Calculated properties

Crystal, System, Method, Remark, Mean optical permittivity
polar orthorhombic (Pca21) ZrO₂ with In on 12.5% of the cation sites and compensating vacancies on 3.12% of the O sites, "stress-free, one quasi-random Zr28In4O62 cell", r2SCAN+rVV10, not checked against measurements, 4.93